DFT results

Crystal  Space group  Case  Functional  Remark  Result
In6P2As3Sb  P3m1  +3% biaxial strain in the (0001) plane, other dimensions held  DFT-PBEsol  -  D(E) averaged from about 0.4 eV below to about 0.4 eV above EF 0.491 states/eV per atom; energy difference ΔE with respect to the unstrained lattice 18.95 meV/atom; average in-plane stress (tensile positive) 4.075 GPa
VWNb2O8  Cmm2  -4.5% biaxial strain in the (001) plane, other dimensions held  DFT-PBEsol  -  D(E) averaged from about 0.4 eV below to about 0.4 eV above EF 0.389 states/eV per atom; spin polarization around the Fermi energy 6.68 %; maximum site-projected spin moment 1.007 μ_B
MoReSn2S8  Pmm2  -0.5% uniaxial strain along [001]  rev-vdW-DF2  -  D(E) averaged from about 0.4 eV below to about 0.4 eV above EF 0.332 states/eV per atom; energy difference ΔE with respect to the unstrained lattice 0.211 meV/atom; uniaxial normal stress (compression negative) -0.605 GPa
Ti3C2Ge  P63/mmc  -  AM05  -  D(E) averaged from about 0.4 eV below to about 0.4 eV above EF 0.305 states/eV per atom
ordered W0.75Mo0.25S3  P4/mmm  -  DFT-PBEsol  doubtful  D(E) averaged from about 0.4 eV below to about 0.4 eV above EF 0.599 states/eV per atom
TaCrC2  R-3m  no spin  DFT-r2SCAN  doubtful  D(E) averaged from about 0.4 eV below to about 0.4 eV above EF 0.727 states/eV per atom
Co6TiGe3Si3  P3m1  -1% biaxial strain in the (0001) plane  DFT-PBEsol  -  D(E) averaged from about 0.4 eV below to about 0.4 eV above EF 0.716 states/eV per atom; spin polarization around the Fermi energy -0.58 %; maximum site-projected spin moment 0.124 μ_B; energy difference ΔE with respect to the unstrained lattice 2.924 meV/atom; average in-plane stress (tensile positive) -4.035 GPa
ordered Zr0.5Ti0.5N  C2/m  -3% uniaxial strain along [001]  DFT-r2SCAN  -  D(E) averaged from about 0.4 eV below to about 0.4 eV above EF 0.378 states/eV per atom; energy difference ΔE with respect to the unstrained lattice 12.51 meV/atom; uniaxial normal stress (compression negative) -12.32 GPa
NiPt3Si4  P21/m  +1.2% shear strain between [100] and [010]  DFT-PBEsol  -  D(E) averaged from about 0.4 eV below to about 0.4 eV above EF 0.263 states/eV per atom; energy difference ΔE with respect to the unstrained lattice 0.486 meV/atom; shearing stress (τ) 0.930 GPa
ordered SnSe1.25Te0.75  Pm  on the lattice of W4Se5Te3  DFT (LDA)  -  D(E) averaged from about 0.4 eV below to about 0.4 eV above EF 0.404 states/eV per atom
AlB2N3  P3m1  at 3 GPa  rev-vdW-DF2  -  D(E) averaged from about 0.4 eV below to about 0.4 eV above EF 0.284 states/eV per atom
Os2Cd2O7  Fd-3m  -3% uniaxial strain along [111]  DFT-r2SCAN  -  D(E) averaged from about 0.4 eV below to about 0.4 eV above EF 0.544 states/eV per atom; energy difference ΔE with respect to the unstrained lattice 8.905 meV/atom; uniaxial normal stress (compression negative) -7.610 GPa
Mo3TiS8  P-6m2  -2% biaxial strain in the (0001) plane  r2SCAN+rVV10  doubtful: the average over energy may be far from the value at the Fermi level itself, and can even change the other way  D(E) averaged from about 0.4 eV below to about 0.4 eV above EF 0.112 states/eV per atom
Hf3TiSe8  Cmmm  -  PW91  doubtful  D(E) averaged from about 0.4 eV below to about 0.4 eV above EF 0.484 states/eV per atom
ordered Hf0.25Ti0.75Si  P21/m  P21/m order with 30% unlike pairs  WC  -  D(E) averaged from about 0.4 eV below to about 0.4 eV above EF 0.394 states/eV per atom
NbTi4Zr2N7  R-3m  +1% biaxial strain in the (0001) plane  DFT (LDA)  -  D(E) averaged from about 0.4 eV below to about 0.4 eV above EF 0.406 states/eV per atom
TaTiSi4  Pm  -  vdW-DF-C09  -  D(E) averaged from about 0.4 eV below to about 0.4 eV above EF 0.394 states/eV per atom
NbZrHf2O8  P-4m2  +2.4% biaxial strain in the (001) plane  DFT-PBEsol  doubtful: the average over energy may be far from the value at the Fermi level itself, and can even change the other way  D(E) averaged from about 0.4 eV below to about 0.4 eV above EF 0.250 states/eV per atom
ZrPd6Ge3Si3  P-6m2  -  DFT-r2SCAN  -  D(E) averaged from about 0.4 eV below to about 0.4 eV above EF 0.449 states/eV per atom
Ni4Pd3Ge4Si  I4mm  -1% biaxial strain in the (001) plane  LAK  -  D(E) averaged from about 0.4 eV below to about 0.4 eV above EF 0.381 states/eV per atom
GaAl11  Amm2  +2.25% shear strain between [010] and [001]  DFT-PBEsol  -  D(E) averaged from about 0.4 eV below to about 0.4 eV above EF 0.386 states/eV per atom; energy difference ΔE with respect to the unstrained lattice 0.513 meV/atom; shearing stress (τ) 0.581 GPa
AlBP2  P-6m2  at 1.5 GPa  DFT (LDA)  -  D(E) averaged from about 0.4 eV below to about 0.4 eV above EF 0.292 states/eV per atom
Sn3La2Li2Se10  I4/mmm  at 4 GPa  DFT-PBE  doubtful  D(E) averaged from about 0.4 eV below to about 0.4 eV above EF 0.175 states/eV per atom
ZnCo  P6/mmm  no spin  DFT-PBE  doubtful  D(E) averaged from about 0.4 eV below to about 0.4 eV above EF 1.422 states/eV per atom
ordered Hf0.5Ti0.5Si  Pmc21  -  vdW-DF  -  D(E) averaged from about 0.4 eV below to about 0.4 eV above EF 0.350 states/eV per atom
ordered SnTe1.5S0.5  R-3m  -  DFT-r2SCAN  -  D(E) averaged from about 0.4 eV below to about 0.4 eV above EF 0.405 states/eV per atom
FeCl2  C2/m  -  DFT (LDA)  not the ground state; doubtful  D(E) averaged from about 0.4 eV below to about 0.4 eV above EF 1.085 states/eV per atom
TaNbC2  P-6  -0.8% biaxial strain in the (0001) plane  LAK  -  D(E) averaged from about 0.4 eV below to about 0.4 eV above EF 0.429 states/eV per atom
MnB4  Immm  no spin  DFT-r2SCAN  -  D(E) averaged from about 0.4 eV below to about 0.4 eV above EF 0.287 states/eV per atom
ReWS4  Pm  -  PBE+D3(BJ)  -  D(E) averaged from about 0.4 eV below to about 0.4 eV above EF 0.300 states/eV per atom
V2WMoS8  P-6m2  +2% uniaxial strain along [1-100]  DFT-PBE  -  D(E) averaged from about 0.4 eV below to about 0.4 eV above EF 0.266 states/eV per atom; spin polarization around the Fermi energy -24.82 %; maximum site-projected spin moment 0.941 μ_B
NbTiSi4  Pmma  -  DFT-r2SCAN  -  D(E) averaged from about 0.4 eV below to about 0.4 eV above EF 0.330 states/eV per atom